| crystal | functional | remark | 0 K thermochemical threshold energy [eV] |
|---|---|---|---|
| the gas-phase dissociative electron attachment e⁻ + BMe3 → BMe2⁻ + CH3 | CCSD(T)//ωB97X-D3(BJ) | not checked against measurements | 4.24 |